Computed values

BEEF-vdW predicts that a neutral Ge monovacancy (site 1 of 2) in ordered Y4Ge2.5Sn0.5 [No. 82] (28-atom simulation cell, with respect to the elemental phases) (remark: doubtful: it includes the strain energy of another functional's geometry) has a defect formation energy of 3.11 eV.
PET-OMat-S (machine-learned potential) predicts that a neutral Pt monovacancy (next to 3 Se and 3 Te) in a sheet of Pt3Se4Te2 (27-atom simulation cell, with respect to the elemental phases) has a defect formation energy of 2.62 eV.
r²SCAN gives a neutral As-on-P antisite defect (site 3 of 5) in In6P5As [No. 6] (24-atom simulation cell, with respect to the elemental phases) a defect formation energy of 0.00 eV.
r²SCAN gives a neutral La-on-Pt antisite defect (next to 2 Zn) in Zn4Pt4La3 [No. 12] (33-atom simulation cell, with respect to the elemental phases) a defect formation energy of 3.47 eV.
HSE predicts that a neutral K monovacancy in BiCu2KCl6 [No. 148] (40-atom simulation cell, with respect to the elemental phases) (remark: doubtful: it includes the strain energy of another functional's geometry) has a defect formation energy of 4.38 eV.
SevenNet-0 (machine-learned potential) gives a neutral Ti monovacancy (site 1 of 2) in Ti3Zr2HfN6 [No. 10] (24-atom simulation cell, with respect to the elemental phases) a defect formation energy of 2.98 eV.
rev-vdW-DF2 predicts that a neutral Pd monovacancy in Pd2Y7Se2 [No. 44] (33-atom simulation cell, with respect to the elemental phases) (remark: doubtful: it includes the strain energy of another functional's geometry) has a defect formation energy of 2.81 eV.
GGA-PBEsol gives a neutral Pd vacancy (site 5 of 5) in MnPd14Ga [P4/mmm] (32-atom cell, from the pure elements) a defect formation energy of 1.43 eV.
r2SCAN+rVV10 predicts that a neutral native Sn interstitial in ordered Sn0.1875Ge0.1875Si0.625 [No. 8] (32-atom simulation cell, with respect to the elemental phases) has a defect formation energy of 3.42 eV.
vdW-DF2 predicts that a neutral B monovacancy (next to 3 N) in B5N4P [No. 44] (70-atom simulation cell, with respect to the elemental phases) (remark: doubtful: it includes the strain energy of another functional's geometry) has a defect formation energy of 3.33 eV.
MACE-MPA-0 (machine-learned potential) gives a neutral S-on-Sb antisite defect (site 3 of 3) in SbS [No. 164] (36-atom supercell, S-rich conditions) (remark: doubtful: it includes the strain energy of another functional's geometry) a defect formation energy of -0.58 eV.
r2SCAN+rVV10 gives a neutral F vacancy (next to 1 Cr and 1 Ni) in Na2NiCrF7 [Imma] (44-atom cell, from the pure elements) (remark: not the ground state; doubtful: it includes the strain energy of another functional's geometry) a defect formation energy of 5.57 eV.